TS of the protolysis Ta(CH₃)₃Cl₂(g) + CH₃C(O)OH(g) → Ta(CH₃C(O)O)(CH₃)₃Cl(g) + HCl(g), singlet path by ωB97X-D3(BJ) -> d(Ta–Cl) of the breaking bond 2.93 Å, Ta–Cl Mayer BO (bond being broken) 0.34, d(H–O) of the breaking bond 1.41 Å, H–O Mayer BO (bond being broken) 0.24, distance between the Ta and O atoms of the bond being made 2.02 Å, Mayer bond order of the incipient Ta···O bond 0.76
first-order saddle point on the gas-phase protolysis pathway from Ta(OH)Cl₄ + H₂O to Ta(OH)₂Cl₃ + HCl, singlet path by ωB97X-D3(BJ) -> d(Ta–Cl) of the breaking bond 2.77 Å, Ta–Cl Mayer BO (bond being broken) 0.41, d(H–O) of the breaking bond 1.45 Å, H–O Mayer BO (bond being broken) 0.22, distance between the Ta and O atoms of the bond being made 2.02 Å, Mayer bond order of the incipient Ta···O bond 0.85
ligand-exchange pathway from Ta(CH₃)₂Cl₃ + Al(CH₃)₃ to Ta(CH₃)₃Cl₂ + Al(CH₃)₂Cl in the gas phase by ωB97X-D3(BJ) -> r(Ta–Cl) of the reacting bond in the first reactant 2.28 Å, Ta-Cl Mayer BO (reacting bond, reactant 1) 1.16, q_Hirshfeld(Ta) in the first reactant 0.65 e, length of the reacting Al–C bond in the second reactant 1.96 Å, Mayer bond order of the second reactant's reacting aluminum–carbon bond 1.05, Hirshfeld charge on Al in the second reactant 0.59 e